Simulation summary

[HSE06] monoclinic BaFO₆PU (space group P2₁/c, monoclinic): calculated smallest direct gap = 4.27 eV, calculated band gap including spin-orbit coupling = 3.99 eV, calculated direct band gap with SOC = 3.99 eV
[r2SCAN] U2RuC2 (space group I4/mmm): largest local spin moment inside an integration sphere = 0.88 μ_B
[r2SCAN] tetragonal Ba₂Cu₃LaO₇ (space group P4mm, tetragonal): density of electronic states at εF = 0.095 per eV per atom
[r2SCAN] Na3Cu3As2 (space group R-3m): mean Bader effective charge QB of Na = 0.83 e, mean Bader effective charge QB of Cu = -0.07 e, mean Bader effective charge QB of As = -1.14 e